{"formula": "zinc-blende indium(III) phosphide", "case": "Si incorporated on the P sublattice", "xc": "DD-RSH-CAM", "remark": "a charge may not be stable; this method missed its lab check on levels", "zero phonon line (electron capture at charge 0) [eV]": 1.06, "relaxation energy (electron capture at charge 0) [eV]": 0.17, "mean phonon energy (electron capture at charge 0) [meV]": 29, "lower bound on the Huang Rhys factor (electron capture at charge 0)": 5.9, "classical barrier to nonradiative capture (electron capture at charge 0) [eV]": 1.17, "emission peak if radiative (electron capture at charge 0) [eV]": 0.89}
{"formula": "a-Si3N4 with 4.3 NH2/nm² and 4.3 NH/nm²", "case": "reaction [C5H7O2]* + Mo(cht)(CO)3 → [C5H7O2]Mo(cht)(CO)2* + CO (Mo(cht)(CO)3 = tricarbonyl(cycloheptatriene)molybdenum) at a full inhibitor layer of acetylacetone (enol) (bound by Hacac + NH2* → C5H7O2* + NH3; 3.4 per nm²), less one molecule per cell,, surface cell area 1.16 nm²", "xc": "r2SCAN+rVV10", "remark": "not checked against measurements; an unconfirmed saddle; its edge-sharing tetrahedra may be unusually reactive; one patch of a glass that a learned potential made; the slab has a lower form", "transition-state energy (relative to the separated reactants) [eV]": 0.73, "activation barrier (from the adsorbed state) [eV]": 1.53}